[PBEsol on HSE06 geometries] zinc-blende silicon carbide, Si_i defect, 3C polytype, charge +2, spin 1, about C3v symmetry, nucleus: Si with 4 C at 1.83 Å and 6 Si at 2.38 to 2.40 Å, part of the defect and with the most spin (remark: the ground state is unsure; the cell is far too small for this state; the isotropic part lacks core polarization): ²⁹Si isotropic hf coupling (Axx + Ayy + Azz)/3 = -1.86 MHz, anisotropic HF interaction constant b for ²⁹Si (defined by A∥ = a + 2b) = 0.91 MHz
[HSE] diamond cubic silicon, Bi_Si defect, charge 0, spin 1/2, about Td symmetry, nucleus: Si with 4 Si at 2.35 to 2.36 Å, 5.78 Å from the atom with the most spin, mean of 12 alike (remark: the cell is far too small for this state; the isotropic part lacks core polarization): ²⁹Si isotropic hf coupling (Axx + Ayy + Azz)/3 = -19.7 MHz, anisotropic HF interaction constant b for ²⁹Si (defined by A∥ = a + 2b) = -0.13 MHz